Simulation summary

Task: estimate the DFT-HSE06 result for Zn<sub>3</sub>Sb<sub>2</sub>O<sub>6</sub> (P2<sub>1</sub>/c) (remark: doubtful).
Answer: hole conductivity effective mass (directional harmonic mean) 2.361 mₑ

Task: estimate the TASK result for MgZn<sub>3</sub>S<sub>2</sub>TeSe (Pm).
Answer: hole conductivity effective mass (directional harmonic mean) 0.413 mₑ